First-principles data

1. TaGeSb [P4/nmm, #129]: HISS average DOS within approximately ±0.2 eV of the Fermi level 0.194 states/eV per atom
2. Zn3Ag2Pt [P4/mmm, #123]: HSE average DOS within approximately ±0.2 eV of the Fermi level 0.182 states/eV per atom